Calculated properties

Task: estimate the rev-vdW-DF2 result for the elementary step Mo(NH₂)(CO)₄* → Mo(NH₂)(CO)₃* + CO* on the Mo/N termination of β-Mo₂N(001) (remark: this method missed its lab check; a ligand is bound by another atom than usual; the barrier may be far too high, as the path may not begin at the reactant's lowest pose).
Answer: reaction barrier measured from the adsorbed reactant 0.48 eV

Q: What does PBEsol give for the band of the Hf-O stretch of OH bonded to Hf and In (mixed with the In-O stretch of OH bonded to Hf and In; one mode per cell) at the reacting site after the step O-H* + HfCl4 → O-HfCl3* + HCl on hydroxylated bixbyite-type In₂O₃(111) (3.4 bridging OH nm⁻²) (1.8 nm² cell) (remark: such values missed their lab check in r2SCAN+rVV10; the product may have lower forms)?
A: The harmonic frequency ω is 427 cm-1.

Q: What does PBEsol give for the band of the rock of CH3 bonded to N (the highest in wavenumber of 3 such; 3 modes per cell) at the reacting site after the step O-H* + Hf(NMe2)4 → O-Hf(NMe2)3* + HNMe2 on AlN(101̄0) passivated with one OH group on every outermost Al and one H atom on every outermost N (0.9 nm² cell) (remark: not checked against measurements; the product may have lower forms)?
A: The infrared intensity per cell for polarization perpendicular to the surface is 14 km/mol.

Task: estimate the HSE06 result for a silicon atom occupying a boron lattice site (Si_B) in cubic BN (net spin 0 μB at charge +1 and 1 μB at charge 0) (remark: one charge is never the lowest (negative U); depends on the cell's size; such energies were too low in their lab check).
Answer: vertical absorption energy for exciting an electron from the defect at charge 0 to the conduction band 0.29 eV and vertical emission energy for radiative hole capture at charge state 0 5.50 eV

Task: estimate the LAK on r2SCAN geometries result for an O atom (bonded to 2 In and 2 Ga; 2.89 Å from the defect) at an O vacancy holding two H (charge +2; as one H on metal and a hydroxyl; the missing O was bonded to 1 In and 2 Ga; nearest metals Ga at 1.8 Å, Ga at 2.0 Å, In at 2.6 Å, In at 3.3 Å and In at 3.3 Å) in amorphous oxide of In and Ga in the atomic ratio 2:1 (remark: such values missed their lab check; a learned potential made the glass; includes a lasting rearrangement of the glass).
Answer: electric quadrupole coupling constant C_Q of the O-17 nucleus -2.64 MHz

Q: What does r2SCAN give for Li and Zr co-doped wurtzite GaN (8.33% and 16.7% of cation sites, respectively) (stress-free, one quasi-random Ga36Zr8Li4N48 cell) (remark: not checked against measurements)?
A: The open-circuit longitudinal sound velocity along the c axis is 6.92 km s⁻¹.

Q: What does optB88-vdW//rev-vdW-DF2 give for the reaction Ti(N(CH3)2)3(Cp)* → Ti(N(CH3)2)2(Cp)* + N(CH3)2* on Si-terminated C54-TiSi2(111) precovered with 2.8 (Cp) per nm² (1.82 nm² cell) (remark: the same calculation in rev-vdW-DF2 missed its lab check on clean surfaces' barriers)?
A: The reaction barrier measured from the adsorbed reactant is 1.33 eV and the apparent activation barrier, referenced to the gas-phase reactant is 0.38 eV.

Task: estimate the ωB97X-D3(BJ) result for the gas-phase silylation TS for CoCl₂ + SiH₂Cl₂ → Co(SiHCl₂)Cl + HCl (quartet path).
Answer: Co-Cl distance (breaking bond) 2.49 Å, Mayer bond order for the Co-Cl bond being cleaved 0.34, H-Si distance (breaking bond) 3.68 Å, Mayer bond order for the H-Si bond being cleaved 0.00, Co-Si distance (forming bond) 3.23 Å and Mayer bond order of the developing cobalt–silicon bond 0.05

Task: estimate the DD-r2SCAN result for Al on Si's site next to interstitial H in β-Si3N4 [P63/m] (net spin 1 μB at charge -1 and 0 μB at charge -2) (remark: one charge is never the lowest (negative U); it has rearranged away from the named sites; the pair isn't bound at some charges; one vibration describes it poorly; such barriers missed their lab check, and real ones can be far lower).
Answer: classical electron-capture energy barrier from the crossing of the configuration-coordinate curves, initial charge -1 1.27 eV, Marcus electron-capture barrier, q = -1 0.15 eV and Marcus barrier height for hole trapping at the defect with charge -2 0.43 eV

Q: What does r2SCAN give for N replacing O, with added F, close to the interface of the a-SiO₂/a-InGaZnO₄ heterostructure, model no. 2 (3.5 Å into the amorphous InGaZnO4 from interface 1) (remark: one site in one model; one charge is only metastable; includes a wider rearrangement of the stack; an unsure charge correction; the same calculation in HSE06 missed its lab check)?
A: The E(+5/+4) − EV, with EV of amorphous InGaZnO₄ is -1.38 eV.

Task: estimate the r2SCAN molecular dynamics result for the recoil ejection of HfCl from the surface of originally bare monoclinic HfO₂(1̄11) on which O has been replaced by 2 Cl at 0.8 per nm² (kick along the outward normal to the group HfCl as a whole with ligands that it shared with its neighbours, which has 6 Hf-O and 1 Cl-Hf bonds to the surface and whose Hf lies 2.45 Å below the highest atom, 1.31 nm² cell at 0 K, one trajectory after a recoil of 19.76 eV, the departing fragment being the kicked atoms with any ligands that hung on them, less any that have broken away).
Answer: E_kin,n of the outgoing fragment at 115.48 fs 5.99 eV, E_kin,n of the outgoing fragment at 136.21 fs 4.60 eV, E_kin,n of the outgoing fragment at 161.86 fs 3.48 eV, E_kin,n of the outgoing fragment at 194.52 fs 2.75 eV, E_kin,n of the outgoing fragment at 226.91 fs 2.96 eV and E_kin,n of the outgoing fragment at 256.91 fs 3.14 eV

Task: estimate the PBE0-D3(BJ)//ωB97X-D3(BJ) result for the gas-phase protolysis of Ir(hfac)(CO)₂ by HI to IrI(CO)₂ + H(hfac) (Hhfac: hexafluoroacetylacetone (enol), hfac: hexafluoroacetylacetonate) (remark: the same calculation in ωB97M-V missed its lab check on transition metals' reaction enthalpies).
Answer: molar reaction enthalpy ΔrH at T = 298 K 56.5 kJ/mol

Task: estimate the PBEsol on r2SCAN geometries result for the Te knock-on in Sb₂Te₃ (tetradymite structure, bonded to 6 Sb, 140-atom cell at 0 K, at r2SCAN+rVV10's lattice, kicked along [0.61 -1 0.39 -0.08], 37° from pointing at a bonded neighbour, on a line that passes 1.6 Å from the Te atom 4.0 Å ahead, one trajectory after a recoil of 20.6 eV) (remark: not checked against measurements).
Answer: stored energy E_stored of the displacement damage after structural relaxation 1.71 eV

Task: estimate the r2SCAN ΔSCF result for the tin–potassium complex (Sn_Si–Kᵢ) in alpha-quartz SiO₂ (charge +1, atom: O with 1 Si at 1.62 Å, 1 Sn at 1.94 Å and 1 K at 2.85 Å, 1.9 Å from the defect) (remark: such values missed their lab check).
Answer: O 1s core-level shift relative to the perfect crystal 0.31 eV, O 1s initial-state CLS vs. defect-free bulk 0.92 eV and final-state contribution to the O 1s core-level shift relative to the perfect crystal -0.61 eV

Q: What does PBEsol on HSE06 geometries give for the iron–oxygen complex (Fe_Ga–O_N) in wurtzite GaN (charge 0, spin 2, about Cs symmetry, nucleus: Fe with 3 N at 1.98 to 2.07 Å and 1 O at 2.20 Å, part of the defect and with the most spin) (remark: transition-metal guests' couplings missed their lab check; the orbital term is left out, and may be large)?
A: The A_iso(⁵⁷Fe) is -7.72 MHz and the iron-57 axial hyperfine constant (A∥ − A_iso)/2 is 5.11 MHz.

Q: What does LAK on r2SCAN geometries give for an O atom (bonded to 2 Ga and 1 Zn; 2.60 Å from the defect) at an O vacancy holding one H (charge +1; as H on metal; the missing O was bonded to 2 Ga and 1 Zn; nearest metals Ga at 1.8 Å, Ga at 1.9 Å, Zn at 2.6 Å, Zn at 2.9 Å and Ga at 3.3 Å) in amorphous oxide of Ga and Zn in the atomic ratio 1:1 (remark: such values missed their lab check; a learned potential made the glass)?
A: The electric quadrupole coupling constant C_Q of the O-17 nucleus is 3.16 MHz.

Q: What does optB86b-vdW give for 1L-GaSe on polar 1L-Al₂Se₃ (α-In₂Se₃ type) (1×1 on 1×1 cells, the polar layer strained to fit, the polar layer's dipole towards GaSe, which lies on its fourfold side) (remark: not checked against measurements)?
A: The conduction band edge difference (GaSe minus polar layer) is -0.781 eV and the vacuum-aligned CBM of GaSe (vacuum reference below the polar layer) is -5.673 eV.

Q: What does optB88-vdW//rev-vdW-DF2 give for CH₂CH₂OH adsorbed on the Mo(110) surface with 2.3 preadsorbed acetylacetonate ligands per nm² (1.75 nm² cell, acac: acetylacetonate) (remark: the same calculation in rev-vdW-DF2 missed its lab check on clean surfaces; the layer has a lower arrangement that the search missed)?
A: The formation energy taking CH₄(g), H₂O(g) and H₂(g) as reference states is 1.28 eV.

Q: What does r2SCAN+rVV10 with HSE06 band edges give for a zirconium atom occupying a lead lattice site (Zr_Pb) in galena (PbS) (with the pure elements as reservoirs) (remark: not checked against measurements)?
A: The defect formation energy E^f for a mid-gap Fermi level is -3.08 eV and the most stable charge state with the Fermi level at midgap is 2 e.

Task: estimate the harmonic transition-state theory on rev-vdW-DF2 result for the reaction Ru(C2H5)Cp(CO)2* → Ru(C2H5)(CO)2* + (Cp)* on Ru(0001) precovered with 10.1 O per nm² (1.59 nm² cell) (remark: this method missed its lab check on clean surfaces' barriers; a lower path may have been missed; DFT didn't follow the whole path; may be too fast, as any rise to the separated fragments isn't counted).
Answer: 200 °C forward rate constant, log10(k/s⁻¹) -3.2, 300 °C forward rate constant, log10(k/s⁻¹) 0.0, 400 °C forward rate constant, log10(k/s⁻¹) 2.3 and log10 of the probability of reaction per impinging gas molecule at 300 °C, provided the layer does not block it -9.7

Task: estimate the rev-vdW-DF2 result for O in-diffusion at the Si-terminated (011) surface of MnP-type RhSi (axes b < a < c, the most weakly bound atom of an adsorbed layer of 5.1 O atoms/nm² (4 per cell), with the others left on the surface, from its most stable site on the surface to that up to 2.15 Å deep) (remark: not checked against measurements; metastable, as a structure with a displaced host atom lies lower; the saddle leads to a state with a displaced host atom).
Answer: overall electronic energy barrier (w/o ZPVE) 1.88 eV, barrier zero-point correction ΔZPE -0.01 eV and attempt frequency at 300 °C 6.1e+12 s⁻¹

Q: What does harmonic transition-state theory on r2SCAN+rVV10//rev-vdW-DF2 give for the Si₂H₆* → SiH₃SiH₂* + H* step on Ni-terminated δ-Ni₂Si(100), indexed with b < a < c, at an Cl precoverage of 5.7 nm⁻² (1.05 nm² cell) (remark: the same calculation in rev-vdW-DF2 missed its lab check on clean surfaces' barriers; the layer rearranges into a higher form than its reference, and a lower one may exist; an adsorbate has partly split; the barrier may be too high, as the path starts above the reactants' lowest state; the saddle has no imaginary mode on a rigid slab)?
A: The 300 °C reverse rate constant per site at unit coverages, log10(k/s⁻¹) is 3.6.

Task: estimate the transition-state theory with Eckart tunneling on PBE0-D3(BJ)//ωB97X-D3(BJ) result for the gas-phase protolysis HfI4 + (CH3)2NNH2 → Hf(CH3N(CH3)NH)I3 + HI (remark: the same calculation in ωB97M-V missed its lab check on rates).
Answer: log10(k∞/cm³ molecule⁻¹ s⁻¹) at 100 °C -15.1, log10(k∞/cm³ molecule⁻¹ s⁻¹) at 200 °C -15.1, log10(k∞/cm³ molecule⁻¹ s⁻¹) at 300 °C -15.1 and log10(k∞/cm³ molecule⁻¹ s⁻¹) at 400 °C -15.1

Task: estimate the ωB97M-V on a saddle from the learned potential OrbMol-v2 result for the gas-phase ligand-exchange reaction PtF₆ + SiH₃N(CH₃)₂ → Pt(N(CH₃)₂)F₅ + SiH₃F (remark: not checked against measurements; DFT didn't confirm this saddle; strong spin-orbit coupling is left out).
Answer: electronic energy of the transition state for step 1 of 2 with respect to the separated reactants, triplet pathway -201.7 kJ/mol

Q: What does PBEsol on HSE06 geometries give for Ag on Zn's site next to Na on Zn's site in wurtzite ZnO [P63mc] (charge 0, spin 1, about Cs symmetry, nucleus: Ag with 4 O at 2.06 to 2.13 Å, part of the defect and with the most spin) (remark: transition-metal guests' couplings missed their lab check; the orbital term is left out, and may be large)?
A: The isotropic component of the silver-107 hyperfine tensor is 33.8 MHz and the anisotropic ¹⁰⁷Ag hyperfine constant b (A∥ = a + 2b) is 5.49 MHz.

Q: What does LAK on r2SCAN geometries give for an O atom (bonded to 4 In; 3.79 Å from the defect) at interstitial H (charge -1; as H on metal; nearest metals In at 1.8 Å, In at 2.1 Å, In at 2.4 Å, Zn at 3.0 Å and Zn at 3.1 Å) in amorphous oxide of In and Zn in the atomic ratio 2:1 (remark: such values missed their lab check; a learned potential made the glass; usually not the lowest form at this charge)?
A: The electric quadrupole coupling constant C_Q of the O-17 nucleus is 1.78 MHz.

Q: What does rev-vdW-DF2 give for the reaction SiH₂Cl₂* → SiH₂Cl* + Cl* on Ni/Si-terminated NiSi(111) precovered with 6.9 Cl per nm² (1.16 nm² cell)?
A: The dTS(Si-Cl), breaking bond is 2.62 Å, the magnitude of the imaginary frequency at the transition state in the rigid-slab approximation is 152 cm-1, the net charge on the adsorbate at the saddle point (Bader partitioning) is -0.31 e and the ΔE_ZPE‡ for the forward reaction is -0.01 eV.

Q: What does r2SCAN-D4/SMD//B3LYP-D4 give for the aqueous reaction H3PO4 + Si(OH)3(OSi(OH)(OSi(OH)3)2) → Si(OH)(OSi(OH)3)2(OP(O)(OH)2) + Si(OH)4 (undissociated molecules at 1 mol/L in pure water, no explicit solvent) (remark: checked against only a few measurements)?
A: The G(products) − G(reactants) at 25 °C is 2.1 kJ/mol.

Task: estimate the r2SCAN on r2SCAN+rVV10 geometries result for a Cl atom (in Cl3Ta; bonded to Ta; accepting an H bond from N; Cl-Ta 2.39 Å; one of 2 alike) of the adsorbed product of the step N-TaCl4* + H → N-TaCl3* + HCl (earlier: TaCl5 binds at N-H and loses Cl as HCl) on θ-TaN(0001), with a full layer of NH in the places of the next N (coverage 1.12 per nm²) (remark: an idealized termination; the program warned about the relaxation's electronic state; the product may have lower forms).
Answer: ground-state q_Bader(Cl) -0.62 e, Q_Bader of Cl (final state, incl. core-hole charge) 0.03 e and gain in QTAIM electron population of the adsorbate due to the core hole (exaggerates the charge transfer) 0.59

Task: estimate the r2SCAN+rVV10 result for the reaction Si-H* + MnCp2 → Si-Mn(C5H5)* + CpH (ligand exchange on a hydrogen-ended surface) on Si(100)-(2×1):H, one H per surface dimer atom (1.18 nm² cell) (remark: not checked against measurements).
Answer: adsorption energy before reaction, E(adsorbed) − E(separated) -0.85 eV and energy of the separated products relative to the separated reactants 0.21 eV

Q: What does HSE06 give for an O atom (bonded to 3 Hf at 2.01 to 2.09 Å; 2.4 Å from the defect's centre; 3.3 Å into the monoclinic HfO2 from the interface) at an O vacancy (charge 0; 2.5 Å into the monoclinic HfO2 from the interface) in a stack of amorphous SiO₂ with a monoclinic HfO₂(001) overlayer (remark: one small model of the interface)?
A: The O IAO charge (ground state) is -0.72 e.

Q: What does RPBE on r2SCAN+rVV10 geometries give for one Pt atom on free-standing pristine monolayer 1H-WSe₂, at 4% biaxial tension (remark: not checked against measurements; the top is a crossing of two electronic states; assumes that the spin changes freely)?
A: The through-plane migration barrier across the sheet from the deepest site is 1.16 eV.